{"formula": "triclinic Mg4Sn2SiGeN8", "sg": "P1", "xc": "PET-OMat-S (machine-learned potential)", "ΔE_f [eV/atom]": -0.63}